At the r²SCAN+rVV10 level, Hf-substituted perovskite SrZrO$_{3}$ (4 Hf on Zr sites per 8 formula units) (one quasi-random cell, stress-free, space group P-1) (remark: not checked against measurements) shows a calculated electronic band gap of 4.48 eV. According to HSE06 on r²SCAN+rVV10 geometries, La,Y-codoped polar orthorhombic (Pca2_1) HfO$_{2}$ with La on 3.12% and Y on 3.12% of the cation sites and compensating vacancies on 1.56% of the O sites (stress-free, one quasi-random Hf30LaYO63 cell, lowest unconstrained path found for polarization reversal in 32 formula units) has a calculated electronic band gap (at the transition state) of 5.19 eV. According to GGA-PBEsol, a one-layer GaInSe$_{2}$Te sheet isostructural with α-In$_{2}$Se$_{3}$, atomic layers Se-Ga-Te-In-Se counted from the bottom (relaxed from a polar start, fourfold metal below and sixfold above) (remark: not checked against measurements; rough, as the gap is nearly or fully closed; a negative gap means that bands overlap) has a calculated electronic band gap of -0.03 eV. At the HSE06 on r²SCAN+rVV10 geometries level, Sc-doped polar orthorhombic HfO$_{2}$ (Pca2₁) with Sc on 6.25% of cation sites and charge-compensating vacancies on 1.56% of O sites ((111) film at +2% biaxial strain, one quasi-random Hf30Sc2O63 cell, uniform polarization reversal with the polar and spacer layers swapping roles) (remark: another path to the same state is lower) shows a calculated electronic band gap (at the transition state) of 5.37 eV. According to HSE06 on r²SCAN+rVV10 geometries, HfO$_{2}$ (polar orthorhombic, No. 29) doped with La and Ta on 6.25% and 6.25% of the cation sites respectively ((001) film at 0% biaxial strain, one quasi-random Hf28La2Ta2O64 cell, uniform polarization reversal through the tetragonal structure) (remark: the tetragonal structure is distorted) has a calculated electronic band gap (at the transition state) of 5.46 eV. At the DFT-LDA level, (Mg, Hf) co-doped layered hexagonal AlN with 8.33% Mg and 8.33% Hf on the cation sites, layers held flat (clamped to the wurtzite phase's (0001) plane at +2% biaxial strain, one quasi-random Al40Mg4Hf4N48 cell) (remark: the same calculation in HSE06 missed its lab check) shows a calculated electronic band gap (counting any defect levels) of 1.89 eV. At the HSE06 on r²SCAN+rVV10 geometries level, the antipolar Pbca phase of Hf$_{0.5}$Zr$_{0.5}$O$_{2}$ with La and Mo substituted on 12.5% and 6.25% of the cation sites, respectively (stress-free, one quasi-random Hf13Zr13La4Mo2O64 cell) (remark: not checked against measurements) shows a calculated electronic band gap (counting any defect levels) of 3.04 eV. At the HSE06 on r²SCAN+rVV10 geometries level, Sr-doped polar orthorhombic (Pca2_1) HfO$_{2}$ with Sr on 3.12% of cation sites, compensating vacancies on 1.56% and uncompensated vacancies on 1.56% of the O sites (stress-free, one quasi-random Hf31SrO62 cell, lowest unconstrained path found for polarization reversal in 32 formula units) shows a calculated electronic band gap (at the transition state) of 2.64 eV.